Computed values

At the HSE06 level, a Ru atom occupying an In lattice site in bixbyite In$_2$O$_3$ (Ia$\bar{3}$, #206) (charge +1, spin 1, on the In site with 6 O at a mean 2.18 Å, about Ci symmetry, nucleus: In with 6 O at 2.12 to 2.22 Å, 3.83 Å from the atom with the most spin, mean of 2 alike) (remark: the isotropic part lacks core polarization) shows a ¹¹⁵In hyperfine A-tensor eigenvalue with the smallest absolute value of 3.37 MHz, an indium-115 hyperfine tensor eigenvalue with the second-largest absolute value of 3.52 MHz and a largest-magnitude principal value of the ¹¹⁵In hyperfine tensor of 4.67 MHz.